amorphous In-Ga oxide (In:Ga = 1:2), O atom (bonded to 2 In and 1 Ga at 1.82 to 2.15 Å), defect-free, quenched sample 6 / LAK on r2SCAN geometries (remark: such values missed their lab check; a learned potential made the glass) / ¹⁷O quadrupole coupling constant (C_Q) 4.86 MHz
amorphous In-Ga-Zn oxide (In:Ga:Zn = 1:4:1), O atom (bonded to 2 Ga and 1 Zn; to 3 Ga without the defect; 2.97 Å from the defect) at interstitial H (charge -1; as a hydroxyl; nearest metals Ga at 2.5 Å, Ga at 2.5 Å, Ga at 2.7 Å, Ga at 2.9 Å and Zn at 2.9 Å) / HSE06 on r2SCAN geometries (remark: such values missed their lab check; a learned potential made the glass; metals trap two of the electrons, and in HSE06 such forms are almost never as stable as charge +1; includes a lasting rearrangement of the glass) / ¹⁷O quadrupole coupling constant (C_Q) 6.94 MHz
amorphous multicomponent oxide with In, Ga and Zn cations in a mole ratio of 5:1:3, O atom (bonded to 2 In and 2 Zn at 2.11 to 2.21 Å), undefected host, quenched structure no. 5 / r2SCAN with semicore states (remark: such values missed their lab check; a learned potential made the glass) / ¹⁷O quadrupole coupling constant (C_Q) 3.96 MHz
amorphous ternary oxide containing gallium and zinc in a mole ratio of 5 to 1, O atom (of a hydroxyl; neighbours Ga at 1.89 Å (which has 5 O), Ga at 1.89 Å (4 O); H at 1.001 Å; 1.0 Å from the defect) at interstitial H (charge -1; as a hydroxyl; nearest metals Ga at 2.4 Å, Ga at 2.5 Å, Ga at 2.5 Å, Ga at 2.6 Å and Zn at 2.6 Å) / HSE06 on r2SCAN geometries (remark: such values missed their lab check; a learned potential made the glass; metals trap two of the electrons; includes a lasting rearrangement of the glass) / ¹⁷O quadrupole coupling constant (C_Q) 7.22 MHz / quadrupole asymmetry parameter η 0.24
amorphous ternary oxide containing gallium and zinc in a mole ratio of 1 to 1, O atom (bonded to 4 Zn; 2.91 Å from the defect) at interstitial H (charge -1; as H on metal; nearest metals Zn at 1.7 Å, Zn at 1.8 Å, Zn at 2.3 Å, Zn at 2.4 Å and Zn at 2.7 Å) / r²SCAN (remark: such values missed their lab check; a learned potential made the glass; usually not the lowest form at this charge; includes a lasting rearrangement of the glass) / ¹⁷O quadrupole coupling constant (C_Q) 2.07 MHz / quadrupole asymmetry parameter η 0.46
amorphous multicomponent oxide with In, Ga and Zn cations in a mole ratio of 3:2:1, O atom (bonded to 2 In and 1 Ga at 1.81 to 2.16 Å), undefected host, quenched structure no. 3 / LAK on r2SCAN geometries (remark: such values missed their lab check; a learned potential made the glass) / ¹⁷O quadrupole coupling constant (C_Q) 4.95 MHz
amorphous ternary oxide containing indium and zinc in a mole ratio of 1 to 3, O atom (bonded to 4 Zn; 2.95 Å from the defect) at an O vacancy holding one H (charge +1; as H on metal; the missing O was bonded to 1 In and 3 Zn; nearest metals Zn at 1.7 Å, Zn at 2.2 Å, In at 2.2 Å, Zn at 2.5 Å and Zn at 3.2 Å) / r²SCAN (remark: such values missed their lab check; a learned potential made the glass) / ¹⁷O quadrupole coupling constant (C_Q) 1.33 MHz / quadrupole asymmetry parameter η 0.81
amorphous ternary oxide containing gallium and zinc in a mole ratio of 2 to 1, O atom (of a hydroxyl; neighbours Ga at 1.94 Å (which has 4 O), Zn at 2.11 Å (4 O), Zn at 2.14 Å (4 O); H at 0.974 Å; 0.97 Å from the defect) at interstitial H (charge +1; as a hydroxyl; nearest metals Ga at 2.4 Å, Zn at 2.5 Å, Zn at 2.6 Å, Ga at 2.8 Å and Ga at 3.1 Å) / r²SCAN (remark: such values missed their lab check; a learned potential made the glass) / ¹⁷O quadrupole coupling constant (C_Q) -5.38 MHz / quadrupole asymmetry parameter η 0.49
amorphous multicomponent oxide with In, Ga and Zn cations in a mole ratio of 3:1:1, O atom (bonded to 2 In and 1 Ga; 3.24 Å from the defect) at an O vacancy (charge 0; the missing O was bonded to 4 In; nearest metals In at 1.8 Å, In at 2.1 Å, In at 2.4 Å, In at 2.6 Å and In at 3.8 Å) / r²SCAN (remark: such values missed their lab check; a learned potential made the glass) / ¹⁷O quadrupole coupling constant (C_Q) 4.46 MHz / quadrupole asymmetry parameter η 0.72
amorphous ternary oxide containing indium and gallium in a mole ratio of 1 to 1, O atom (bonded to 2 In and 2 Ga at 1.93 to 2.20 Å), undefected host, quenched structure no. 6 / LAK on r2SCAN geometries (remark: such values missed their lab check; a learned potential made the glass) / ¹⁷O quadrupole coupling constant (C_Q) -2.31 MHz
amorphous multicomponent oxide with In, Ga and Zn cations in a mole ratio of 2:1:2, O atom (bonded to 3 In and 1 Zn at 2.02 to 2.24 Å), undefected host, quenched structure no. 6 / LAK on r2SCAN geometries (remark: such values missed their lab check; a learned potential made the glass) / ¹⁷O quadrupole coupling constant (C_Q) 2.31 MHz
amorphous In-Ga-Zn oxide (In:Ga:Zn = 2:3:1), O atom (bonded to 2 Ga and 1 Zn; 2.82 Å from the defect) at an O vacancy (charge 0; the missing O was bonded to 1 In and 2 Ga; nearest metals Ga at 1.6 Å, In at 1.7 Å, Ga at 2.8 Å, Ga at 3.2 Å and Ga at 3.6 Å) / HSE06 on r2SCAN geometries (remark: such values missed their lab check; a learned potential made the glass; includes a lasting rearrangement of the glass) / ¹⁷O quadrupole coupling constant (C_Q) 5.08 MHz
amorphous ternary oxide containing indium and gallium in a mole ratio of 1 to 5, O atom (bonded to 1 In and 3 Ga at 1.87 to 2.65 Å), undefected host, quenched structure no. 3 / r2SCAN with semicore states (remark: such values missed their lab check; a learned potential made the glass) / ¹⁷O quadrupole coupling constant (C_Q) 2.94 MHz
amorphous In-Zn oxide (In:Zn = 2:1), O atom (bonded to 4 In at 2.13 to 2.23 Å), defect-free, quenched sample 5 / LAK on r2SCAN geometries (remark: such values missed their lab check; a learned potential made the glass) / ¹⁷O quadrupole coupling constant (C_Q) -2.17 MHz
amorphous ternary oxide containing indium and zinc in a mole ratio of 1 to 2, O atom (bonded to 4 Zn; 2.78 Å from the defect) at interstitial H (charge +1; as a hydroxyl; nearest metals Zn at 2.4 Å, Zn at 2.5 Å, Zn at 2.6 Å, Zn at 2.7 Å and In at 2.7 Å) / LAK on r2SCAN geometries (remark: such values missed their lab check; a learned potential made the glass) / ¹⁷O quadrupole coupling constant (C_Q) 4.17 MHz
amorphous In-Zn oxide (In:Zn = 5:1), O atom (neighbours In at 2.17 Å (which has 5 O), In at 2.20 Å (5 O), In at 2.29 Å (5 O), In at 2.45 Å (5 O); 2.4 Å from the defect) at an O vacancy (charge +2; the missing O was bonded to 3 In; nearest metals In at 2.5 Å, In at 2.6 Å, In at 2.6 Å, In at 3.4 Å and In at 3.4 Å) / r²SCAN (remark: such values missed their lab check; a learned potential made the glass) / ¹⁷O quadrupole coupling constant (C_Q) 2.59 MHz / quadrupole asymmetry parameter η 0.54
amorphous In-Ga oxide (In:Ga = 2:1), O atom (bonded to 4 In; to 3 In without the defect; 3.92 Å from the defect) at an O vacancy (charge +2; the missing O was bonded to 3 In and 1 Ga; nearest metals Ga at 1.8 Å, In at 2.1 Å, In at 2.1 Å, In at 2.6 Å and Ga at 3.8 Å) / HSE06 on r2SCAN geometries (remark: such values missed their lab check; a learned potential made the glass; includes a lasting rearrangement of the glass) / ¹⁷O quadrupole coupling constant (C_Q) 3.18 MHz
amorphous In-Zn oxide (In:Zn = 1:5), O atom (bonded to 4 Zn; 2.68 Å from the defect) at interstitial H (charge +1; as a hydroxyl; nearest metals Zn at 2.4 Å, Zn at 2.4 Å, Zn at 2.5 Å, Zn at 2.8 Å and Zn at 2.8 Å) / LAK on r2SCAN geometries (remark: such values missed their lab check; a learned potential made the glass) / ¹⁷O quadrupole coupling constant (C_Q) -2.01 MHz
amorphous multicomponent oxide with In, Ga and Zn cations in a mole ratio of 4:1:1, O atom (bonded to 4 In; 2.82 Å from the defect) at an O vacancy holding one H (charge +1; as H on metal; the missing O was bonded to 2 In and 1 Ga; nearest metals Ga at 1.7 Å, In at 2.4 Å, In at 2.6 Å, In at 3.3 Å and In at 3.6 Å) / HSE06 on r2SCAN geometries (remark: such values missed their lab check; a learned potential made the glass) / ¹⁷O quadrupole coupling constant (C_Q) -2.46 MHz
amorphous multicomponent oxide with In, Ga and Zn cations in a mole ratio of 5:1:6, O atom (bonded to 2 In and 2 Zn; 3.75 Å from the defect) at an O vacancy with one H 2.5 Å away (charge -1; as H on metal; the missing O was bonded to 2 In and 2 Zn; the metals nearest to the vacant site are In at 1.6 Å, In at 1.9 Å, In at 2.5 Å, Zn at 2.5 Å and Zn at 2.8 Å) / r²SCAN (remark: such values missed their lab check; a learned potential made the glass; it may ionize in a larger cell; metals trap two of the electrons, and in HSE06 such forms are almost never as stable as charge +1; includes a lasting rearrangement of the glass) / ¹⁷O quadrupole coupling constant (C_Q) 2.98 MHz / quadrupole asymmetry parameter η 0.80
amorphous In-Ga oxide (In:Ga = 3:1), O atom (bonded to 3 In and 1 Ga; 2.90 Å from the defect) (the lower in coupling of 2 such) at an O vacancy (charge 0; the missing O was bonded to 3 In and 1 Ga; nearest metals Ga at 1.6 Å, In at 2.0 Å, In at 2.3 Å, In at 2.7 Å and Ga at 3.4 Å) / LAK on r2SCAN geometries (remark: such values missed their lab check; a learned potential made the glass; it may ionize in a larger cell) / ¹⁷O quadrupole coupling constant (C_Q) -2.88 MHz
amorphous Ga2O3 (a-Ga2O3), O atom (bonded to 3 Ga; 3.55 Å from the defect) at interstitial H (charge -1; as a hydroxyl; nearest metals Ga at 2.4 Å, Ga at 2.4 Å, Ga at 2.6 Å, Ga at 2.6 Å and Ga at 2.6 Å) / r²SCAN (remark: such values missed their lab check; a learned potential made the glass; metals trap two of the electrons; includes a lasting rearrangement of the glass) / ¹⁷O quadrupole coupling constant (C_Q) 4.92 MHz / quadrupole asymmetry parameter η 0.33
amorphous Ga-Zn oxide (Ga:Zn = 1:2), O atom (bonded to 1 Ga and 2 Zn; 3.30 Å from the defect) at an O vacancy (charge 0; the missing O was bonded to 1 Ga and 3 Zn; nearest metals Zn at 1.6 Å, Zn at 1.7 Å, Ga at 1.8 Å, Zn at 2.3 Å and Zn at 3.5 Å) / r²SCAN (remark: such values missed their lab check; a learned potential made the glass) / ¹⁷O quadrupole coupling constant (C_Q) 5.60 MHz / quadrupole asymmetry parameter η 0.20
InGaZnO4 in a low-density amorphous state at 5.24 g/cm³, O atom (bonded to 3 In and 1 Zn; 3.14 Å from the defect) at an O vacancy holding one H (charge -1; as H on metal; the missing O was bonded to 2 In and 1 Zn; nearest metals In at 1.5 Å, In at 1.8 Å, Zn at 2.1 Å, Ga at 3.3 Å and Zn at 3.5 Å) / r²SCAN (remark: such values missed their lab check; a learned potential made the glass; it may ionize in a larger cell; metals trap two of the electrons, and in HSE06 such forms are almost never as stable as charge +1) / ¹⁷O quadrupole coupling constant (C_Q) 2.42 MHz / quadrupole asymmetry parameter η 0.76